DFT results

Al2O3 on 4H-SiC(0001), model's only Al atom bonded to four O and one C in the amorphous Al2O3 in a stack
functional: PBEsol on HSE06 geometries
remark: atoms' shifts narrowly missed their lab check; one small model of the interface; the frozen core made Al's shifts 12% off in test molecules
Al 2p binding energy shift in the initial-state approximation, relative to the average binding energy in the interior of the amorphous Al2O3: -0.05 eV

W(110)/amorphous Al2O3/W(110) with an excess of 6.2 O atoms nm⁻², model's only Al atom bonded to six O in the amorphous Al2O3 in a stack
functional: PBEsol on r2SCAN geometries
remark: atoms' shifts narrowly missed their lab check; one small model of the interface; the stack has a lower, rebuilt form; the shift's zero is unsure by a few tenths of an eV; the frozen core made Al's shifts 12% off in test molecules
initial-state Al 2p binding-energy shift (relative to the mean line 3 to 5.5 Å from the metal in the amorphous Al2O3): 0.37 eV

a-HfO2 between two Ti3AlC(001) contacts, model's only Al atom bonded to eight Ti in the electrode in a stack
functional: PBEsol on r2SCAN geometries
remark: atoms' shifts narrowly missed their lab check; one small model of the interface; the stack's own moments are left out; the frozen core made Al's shifts 12% off in test molecules
Al 2p initial-state BE shift from the mean line within the electrode: -0.18 eV